Calculated properties

Mn$_{2}$Se$_{3}$ [R-3m] | r2SCAN+rVV10 | spectral width of the hyperbolic regime 0.00 eV | ⟨ε$_{2}$^inter⟩ (800–2500 nm) 28
Ag$_{8}$Bi$_{3}$Ca [P3m1] | r²SCAN | spectral width of the hyperbolic regime 0.00 eV | ⟨ε$_{2}$^inter⟩ (800–2500 nm) 45
AuLa$_{2}$NNi [P4/mmm] | r²SCAN | spectral width of the hyperbolic regime 0.00 eV | ⟨ε$_{2}$^inter⟩ (800–2500 nm) 21
Y6As2PSe3 [C2/m] | r²SCAN | spectral width of the hyperbolic regime 0.00 eV | ⟨ε$_{2}$^inter⟩ (800–2500 nm) 5.2
Al$_{6}$PdY$_{2}$ [P-3m1] | r²SCAN | spectral width of the hyperbolic regime 0.00 eV | ⟨ε$_{2}$^inter⟩ (800–2500 nm) 40
AgAlZn$_{2}$ [Pmmm] | r²SCAN | spectral width of the hyperbolic regime 0.00 eV | ⟨ε$_{2}$^inter⟩ (800–2500 nm) 60
AgPt$_{5}$Zn$_{6}$ [Cmmm] | r²SCAN | spectral width of the hyperbolic regime 0.00 eV | ⟨ε$_{2}$^inter⟩ (800–2500 nm) 20
AsC$_{2}$V$_{4}$Zn [P-6m2] | r²SCAN | spectral width of the hyperbolic regime 0.00 eV | ⟨ε$_{2}$^inter⟩ (800–2500 nm) 43
BaPt2Zn9 [I41/amd] | r²SCAN | spectral width of the hyperbolic regime 0.00 eV | ⟨ε$_{2}$^inter⟩ (800–2500 nm) 53
Al$_{2}$Au$_{4}$Ba$_{3}$Zn$_{2}$ [P-3m1] | r²SCAN | spectral width of the hyperbolic regime 0.00 eV | ⟨ε$_{2}$^inter⟩ (800–2500 nm) 31
La$_{4}$RhRu [C2/c] | r²SCAN | spectral width of the hyperbolic regime 0.00 eV | ⟨ε$_{2}$^inter⟩ (800–2500 nm) 34
La2ScPd2 [P4/mbm] | r²SCAN | spectral width of the hyperbolic regime 0.00 eV | ⟨ε$_{2}$^inter⟩ (800–2500 nm) 39
Ag$_{2}$Nb$_{3}$S$_{6}$Te [Amm2] | r²SCAN | spectral width of the hyperbolic regime 0.06 eV | ⟨ε$_{2}$^inter⟩ (800–2500 nm) 1.5
Ca$_{2}$CuNi$_{3}$Sn$_{4}$ [P-4m2] | r²SCAN | spectral width of the hyperbolic regime 0.00 eV | ⟨ε$_{2}$^inter⟩ (800–2500 nm) 29
Ni$_{2}$Pt$_{2}$SiSn [P4mm] | r²SCAN | spectral width of the hyperbolic regime 0.00 eV | ⟨ε$_{2}$^inter⟩ (800–2500 nm) 36
Pt$_{2}$Sn$_{3}$ [P6$_{3}$/mmc] | r²SCAN | spectral width of the hyperbolic regime 0.00 eV | ⟨ε$_{2}$^inter⟩ (800–2500 nm) 32
AlNiRuZn [Pmmm] | r²SCAN | spectral width of the hyperbolic regime 0.00 eV | ⟨ε$_{2}$^inter⟩ (800–2500 nm) 24
Au$_{6}$In$_{2}$Sn [C2/m] | r²SCAN | spectral width of the hyperbolic regime 0.00 eV | ⟨ε$_{2}$^inter⟩ (800–2500 nm) 37
CoFe$_{6}$Ge [R-3m] | r²SCAN | spectral width of the hyperbolic regime 0.00 eV | ⟨ε$_{2}$^inter⟩ (800–2500 nm) 37
Mg2Ag2Zn5Al [P4/mbm] | r²SCAN | spectral width of the hyperbolic regime 0.00 eV | ⟨ε$_{2}$^inter⟩ (800–2500 nm) 84
PSe$_{4}$Th$_{5}$ [I4/mmm] | r2SCAN+rVV10 | spectral width of the hyperbolic regime 0.00 eV | ⟨ε$_{2}$^inter⟩ (800–2500 nm) 27
AlAu$_{2}$Sc$_{2}$ [P4/mbm] | r²SCAN | spectral width of the hyperbolic regime 0.00 eV | ⟨ε$_{2}$^inter⟩ (800–2500 nm) 38
BaIn$_{2}$IrPd [P4/nmm] | r²SCAN | spectral width of the hyperbolic regime 0.00 eV | ⟨ε$_{2}$^inter⟩ (800–2500 nm) 31
Ca3RhSn [Fmmm] | r²SCAN | spectral width of the hyperbolic regime 0.00 eV | ⟨ε$_{2}$^inter⟩ (800–2500 nm) 22